We ran r2SCAN on the Cu_Rh-C_i pair in Rh (space group Fm3̄m, No. 225) (supercell of 108 sites, pair distance 4.27 Å, 1 shared host neighbour, C with 6 neighbouring Rh) and found that its d_min(C-Rh) is 2.00 Å.